First-principles data

Within r²SCAN on HSE06 geometries, C on N's site next to Si on B's site in h-BN in P63/mmc (at the measured lattice, charge +1, spin 1/2, about Cs symmetry, nucleus: N with 3 B at 1.44 to 1.46 Å, 2.57 Å from the atom with the most spin, mean of 2 alike) (remark: in a test radical the isotropic part was over 25% off the all-electron value) is found to have an a_iso(¹⁴N) of 1.45 MHz and a dipolar hyperfine coupling T of ¹⁴N (A∥ = A_iso + 2T) of 1.27 MHz. Sr(Al) in wurtzite AlN in P6_3mc, No. 186 (charge +2, spin 3/2, about Cs symmetry, nucleus: N with 4 Al at 1.87 to 1.89 Å, 2.78 Å from the atom with the most spin) was studied in DD-PBE0 on HSE06 geometries (remark: the ground state is unsure), where its a_iso(¹⁴N) equals 1.32 MHz, its dipolar hyperfine coupling T of ¹⁴N (A∥ = A_iso + 2T) equals 1.37 MHz, its ¹⁴N quadrupole coupling constant e²qQ/h equals 0.27 MHz and its N↑ − N↓ in the atom's Voronoi cell equals 0.072 electrons. The As(N)–Ca(Ga) complex in wurtzite GaN (charge +2, spin 1/2, about C1 symmetry, nucleus: N with 4 Ga at 1.94 to 1.97 Å, 3.28 Å from the atom with the most spin) was studied in DD-PBE0 on HSE06 geometries, where its a_iso(¹⁴N) equals 8.86 MHz, its dipolar hyperfine coupling T of ¹⁴N (A∥ = A_iso + 2T) equals 3.38 MHz, its ¹⁴N quadrupole coupling constant e²qQ/h equals 0.46 MHz and its N↑ − N↓ in the atom's Voronoi cell equals 0.066 electrons.